First-principles data

Q: What does RPBE on r²SCAN geometries give for dissolved Li in Ti2N in P42/mnm (rich limits set by the pure elements or spontaneous vacancies, ignoring other compounds) (remark: the same calculation in r2SCAN missed its lab check)?
A: The equilibrium activation energy of diffusion by Ti vacancies, from its most stable site (Ti-rich) is 5.40 eV and the equilibrium activation energy of diffusion by Ti vacancies, from its most stable site (N-rich) is 3.63 eV.

Q: What does PBEsol on r²SCAN geometries give for Ni in solid solution in titanium nitride TiN in No. 225 (chemical-potential range limited by precipitation of the pure elements or by vacancies forming spontaneously, without other compounds as competing phases) (remark: the same calculation in r2SCAN missed its lab check; may not be converged with the cell's size; this route is in doubt)?
A: The equilibrium activation energy of diffusion by Ti vacancies, from its most stable site (Ti-rich) is 6.18 eV and the equilibrium activation energy of diffusion by Ti vacancies, from its most stable site (N-rich) is 2.44 eV.